At the PBEsol level, Ag substituting for Si in ThSi2-type YSi2 in I41/amd (5% Ag) shows a near-Fermi-level density of states (DOS, window half-width ≈ 0.4 eV) of 0.404 states/eV per atom.